Simulation summary

1. AuAl₂ in Fm3̄m, Re impurity, Δμi ≤ 0 and vacancy E_f ≥ 0 as the only bounds on the rich limits, no limits from other compounds: optB86b-vdW on r2SCAN geometries (remark: the same calculation in r2SCAN missed its lab check; a moment differs between the k-meshes; this route is in doubt) activation energy for Al-vacancy-mediated diffusion at equilibrium under Au-rich conditions, referenced to the most stable site 2.54 eV, activation energy for Al-vacancy-mediated diffusion at equilibrium under Al-rich conditions, referenced to the most stable site 5.18 eV
2. NbAl3 in I4/mmm, dissolved Si, rich limits set by the pure elements or spontaneous vacancies, ignoring other compounds: RPBE on r2SCAN geometries (remark: the same calculation in r2SCAN missed its lab check) activation energy for Al-vacancy-mediated diffusion at equilibrium under Nb-rich conditions, referenced to the most stable site 2.27 eV, activation energy for Al-vacancy-mediated diffusion at equilibrium under Al-rich conditions, referenced to the most stable site 2.83 eV